Simulation summary

CdZrO3 (space group R3c)
functional: MACE-MPA-0 (machine-learned potential)
lowest optical phonon at the zone centre (negative if imaginary): 82.50 cm⁻¹

MgCu$_2$Se$_2$ (space group P-4m2)
functional: PBE
lattice constant a: 4.348 Å
lattice constant c: 5.357 Å
density: 5.072 g/cm³
mean distance to the nearest neighbour: 2.546 Å
shortest distance from Se to its first shell of neighbours: 2.513 Å
longest distance from Se to its first shell of neighbours: 2.595 Å